Within DFT-PBEsol, a 2D sheet of MoTeSe (remark: doubtful) is found to have a CBM depth below vacuum of 3.94 eV.